Computed values

* a-InGaZnO4 at a low density of 5.53 g/cm³, Ga atom (bonded to 4 O; 3.94 Å from the defect) at interstitial H (charge -1; as H on metal; nearest metals In at 1.9 Å, In at 2.0 Å, In at 3.6 Å, In at 3.7 Å and In at 3.7 Å): HSE06 on r2SCAN geometries (remark: such values missed their lab check; a learned potential made the glass; usually not the lowest form at this charge) quadrupole coupling C_Q of ⁷¹Ga 14.6 MHz
* Ga2O3 in the amorphous state, Ga atom (neighbours O at 1.87, 1.89, 2.01 and 2.04 Å; H at 1.65 Å; nearest metal Ga at 2.79 Å; 1.65 Å from the defect) at an O vacancy holding one H (charge +1; as H on metal; the missing O was bonded to 3 Ga; nearest metals Ga at 1.8 Å, Ga at 2.0 Å, Ga at 2.9 Å, Ga at 3.0 Å and Ga at 3.4 Å): HSE06 on r2SCAN geometries (remark: such values missed their lab check; a learned potential made the glass) quadrupole coupling C_Q of ⁷¹Ga -25.1 MHz, field-gradient asymmetry η 0.29
* a-In-Ga-O (cation ratio In:Ga = 1:1), Ga atom (bonded to 4 O; 3.72 Å from the defect) at an O vacancy (charge 0; the missing O was bonded to 1 In and 2 Ga; nearest metals Ga at 1.6 Å, In at 2.2 Å, Ga at 3.1 Å, Ga at 3.7 Å and In at 3.8 Å): HSE06 on r2SCAN geometries (remark: such values missed their lab check; a learned potential made the glass) quadrupole coupling C_Q of ⁷¹Ga -23.3 MHz
* amorphous In-Ga-Zn oxide (In:Ga:Zn = 1:3:2), Ga atom (bonded to 4 O; 2.37 Å from the defect) at interstitial H (charge -1; as a hydroxyl; nearest metals Ga at 2.4 Å, Ga at 2.4 Å, In at 2.6 Å, In at 2.6 Å and Ga at 3.0 Å): HSE06 on r2SCAN geometries (remark: such values missed their lab check; a learned potential made the glass; it may ionize in a larger cell; metals trap two of the electrons, and in HSE06 such forms are almost never as stable as charge +1) quadrupole coupling C_Q of ⁷¹Ga 18.4 MHz